Computed values

Calculations on calcium copper phosphide (CaCuP) (space group P6_3/mmc) (+0.75% biaxial strain parallel to (0001)) with PBE yield a density of states within about 0.2 eV of the Fermi level of 0.068 states/eV per atom. Calculations on In2GaP3 (space group Imm2) with PBEsol yield a lowest optical phonon at the zone centre (negative if imaginary) of 67.22 cm⁻¹.